Simulation summary

AlB3N4 in Pmm2, at 3 GPa
functional: PBE+D3(BJ)
calculated energy gap: 2.20 eV

hexagonal delafossite ScCuO$_2$, +2.4% biaxial strain in the (10-10) plane
functional: B3LYP
calculated energy gap: 3.98 eV
experiment: unstrained ScCuO2 (phase not stated): optical gap 3.3 eV

Cd$_2$MgS$_3$ in P3m1, +2.4% biaxial strain in the (0001) plane
functional: HSE06@PBE
calculated energy gap: 2.45 eV

EuSnSb$_2$ in P3m1
functional: DFT-PBEsol
calculated energy gap: 0.00 eV